Calculated properties

[MVS] Zr8Al2C3N3 [P-3m1], neutral vacancy on the Al sublattice, 48-atom supercell: average DOS within approximately ±0.4 eV of the Fermi level = 0.321 states/eV per atom
[BEEF-vdW] FeCo2Pt [P4/mmm], neutral vacancy on the Fe sublattice, pure-element reservoirs, 32-atom supercell (remark: doubtful: it includes the strain energy of another functional's geometry): defect formation enthalpy ΔHf = 1.85 eV